DFT results

compound; symmetry; functional; ⟨V_Bader⟩(Y) [Å^3]; ⟨V_Bader⟩(Au) [Å^3]; ⟨V_Bader⟩(O) [Å^3]
Au1 O3 Y1; Pbcm; r2SCAN; 12.3; 17.6; 12.3